Within rVV10+SOC, a neutral Se vacancy (next to 2 Bi and 1 In) in Bi2InSe4Cl [C2/m] (24-atom simulation cell, with respect to the elemental phases) (remark: doubtful: it includes the strain energy of another functional's geometry) is found to have a formation energy E_f of 1.36 eV.